First-principles data

We ran r2SCAN meta-GGA on Mg6Cu16Si7 in Fm-3m and found that its real relative permittivity (n² − k²) at 633 nm is 4.8 and its imaginary permittivity ε″ at 633 nm is 29.